DFT results

| formula | case | method | remark | interaction energy (0.6 Å apart) [eV] |
|---|---|---|---|---|
| an isolated pair of neutral S and Hg atoms | lowest electronic state found, relative to the separate atoms | scalar-relativistic MP2 | not checked against measurements; less sure, as one determinant describes the pair poorly | 1026.6 |